LAK + Boltzmann transport with a constant relaxation time gives PtNbGe (space group Pnma) (after r2SCAN structural relaxation, unit cell with b < a < c) (remark: the same calculation in r2SCAN missed its lab check on Hall coefficients for a constant mean free path) an ordinary weak-field Hall coefficient at 295 K (negative if electron-like) (field along a) of -4.33 ×10⁻¹⁰ m³/C, an ordinary weak-field Hall coefficient at 295 K (negative if electron-like) (field along b) of -7.30 ×10⁻¹⁰ m³/C, an ordinary weak-field Hall coefficient at 295 K (negative if electron-like) (field along c) of -1.07 ×10⁻¹⁰ m³/C and an ordinary weak-field Hall coefficient at 295 K (negative if electron-like) (averaged over directions) of -4.24 ×10⁻¹⁰ m³/C.
r²SCAN+rVV10 gives the reaction [C2H3O2]* + Ru(dmpd)2 → dmpd* + [C2H3O2]Ru(dmpd)* (Ru(dmpd)2 = bis(2,4-dimethylpentadienyl)ruthenium) at a full inhibitor layer of acetic acid (bound by AcOH → C2H3O2* + ½ H2; 7.6 per nm²) on clean Ru(0001) (slab cell with a surface area of 1.57 nm²) (remark: not checked against measurements; a surface atom is drawn up, over an unknown barrier; from a constrained structure, not a true saddle; its electronic state is in doubt) a transition-state energy (relative to the separated reactants) of 8.00 eV and an activation barrier (from the adsorbed state) of 8.52 eV.
ωB97M-V/SMD//B3LYP-D4 gives the wet-etch step in which the Ge-O bond of the SiGe oxide model Ge(OH)2F-OSiH3 is acid-hydrolyzed with aqueous H3O⁺ (explicit solvation by 3 further H2O, 1 mol dm⁻³ etchant, by an associative mechanism) (remark: this method missed its lab check; probably too high, as the hydronium must stay beside the bond) a gas-phase electronic part of the Gibbs energy barrier at 25 °C of -26.2 kJ/mol, a continuum solvation part of the Gibbs energy barrier at 25 °C of 2.4 kJ/mol, a zero-point part of the Gibbs energy barrier at 25 °C of 14.3 kJ/mol, a thermal enthalpy part of the Gibbs energy barrier at 25 °C of -6.6 kJ/mol and an entropic (-TΔS) part of the Gibbs energy barrier at 25 °C of 68.6 kJ/mol.
PBEsol gives Y_C in 4H-silicon carbide (4H polytype, C k site, charge state +2, 1 unpaired electron, Y relaxed off-site) (remark: from a small supercell, whose images affect the defect strongly) a distance from Y to Si (the 3rd to 4th nearest Si among the neighbors of Y and of its starting site) of 2.67 Å and a stretching force constant between Y and Si (the 3rd to 4th nearest Si among the neighbors of Y and of its starting site) of 7.6 eV/Å².
r²SCAN+rVV10 gives the reaction Si-H + H2O → Si-OH + H2 of one molecule with one Si-H bond in hydrogenated amorphous silicon carbon nitride (SiCN:H) with 21 at.% H (model composition Si46N32C26H28) (at one 1.49 Å bond picked for a low transition state and for a low product, with the attacked Si bonded to 1 H and 3 N, and the leaving H to 1 Si) (remark: barely checked against measurements; the glass is a bond-switching model; this glass's gap and easiest reactions may be those of defects; probably about 0.2 eV too low, to judge by coupled cluster on molecules) a transition-state energy (relative to the free gas and the empty glass) of 0.75 eV and an activation barrier (from the molecule's lowest state beside the bond) of 1.45 eV.
HSE06-D3(BJ)//r²SCAN+rVV10 predicts that the etch step *AlF2 + *O + HF(g) + H2O(g) → *AlF2-F + *O-H + H2O(g) (HF splitting its H-F bond over AlF2 and O, with H2O as the proton's relay) on amorphous Al2O3 with an areal fluorine density of 7.2 atoms/nm² (initial bond lengths of the site's one Al: Al–F 1.65 and 1.72 Å, Al–O 1.79 and 1.82 Å, 1.11 nm² surface cell) (remark: one patch of a glass that a learned potential made; one site of one small amorphous model; other bonds change too; the surface is metastable, as it has a lower form) has a calculated gap of the thin slab with its surface states (after the step, with any gaseous product gone) of 5.63 eV, a highest occupied level of the slab (after the step, with any gaseous product gone, relative to vacuum) of -9.41 eV and a lowest unoccupied level of the slab (after the step, with any gaseous product gone, relative to vacuum) of -3.78 eV.
harmonic transition-state theory on optB88-vdW//rev-vdW-DF2 gives AlH3* → AlH2* + H* on Al/Ir-terminated IrAl(110) (remark: the same calculation in rev-vdW-DF2 missed its lab check on barriers; a bond is so stretched that an adsorbate may be little more than its pieces) a log10 of the forward rate constant in s⁻¹ (200 °C) of 12.1, a log10 of the forward rate constant in s⁻¹ (300 °C) of 12.3, a log10 of the forward rate constant in s⁻¹ (400 °C) of 12.5 and a log10 of the backward rate constant in s⁻¹ (300 °C, per site at unit coverages) of 9.8.
r2SCAN gives Pt–vacancy pair on the Si sublattice in Pt2Si (diplatinum silicide) (space group I4/mmm) (remark: this method missed its lab check on diffusion in compounds; a lower path may exist) a migration barrier (in the basal plane) of 2.45 eV, an activation energy of diffusion, formation plus migration (in the basal plane, stoichiometric crystal at 300 °C) of 6.63 eV, a migration barrier (along c) of 2.68 eV and an activation energy of diffusion, formation plus migration (along c, stoichiometric crystal at 300 °C) of 6.86 eV.
rev-vdW-DF2 gives an ordered monolayer of the phosphonic acid C4H11O3P (R-PO(OH)2 → RPO3* + H2, R = butyl) on clean Cu(111) (surface density 4.55 molecules per nm², 1 in each cell) (remark: this kind of calculation missed its lab check; such changes were mostly too negative) a change in work function on coating of -1.17 eV.
r²SCAN+rVV10 gives a Hf atom (bonded to 9 N of the surface) of the adsorbed product of the step HfCl3* → HfCl2* + Cl* (earlier: HfCl4 dissociates at its bond to Cl) on bare β-Si3N4(0001) (coverage 0.67 per nm²) (remark: the surface is metastable, as it has a lower form; the product may have lower forms) a shortest bond length Hf-N (to the surface) of 2.18 Å, a longest bond length Hf-N (to the surface) of 2.81 Å and a height above the adsorbate-free surface's top heavy atom of -1.5 Å.
HSE06 on r²SCAN geometries gives an O atom (bonded to 2 Ga and 1 Zn; 3.21 Å from the defect) at an O vacancy (charge 0; the missing O was bonded to 3 Ga; nearest metals Ga at 1.5 Å, Ga at 1.7 Å, Ga at 2.7 Å, Zn at 3.1 Å and Zn at 3.2 Å) in amorphous gallium-zinc oxide (1:1 Ga:Zn) (remark: such values missed their lab check; a learned potential made the glass) a quadrupole coupling C_Q of ¹⁷O of 5.04 MHz.
DD-r²SCAN gives Rh_Ga in InGaZnO4 (IGZO) (space group P2/m) (ordered cation arrangement, most stable geometry at each charge q) (remark: not checked against measurements) a transition level above valence band (+2/+1) of 0.94 eV, a pressure coefficient of the transition level's height above the valence band (+2/+1) of -18 meV/GPa and a pressure coefficient of the transition level's depth below the conduction band (+2/+1) of 41 meV/GPa.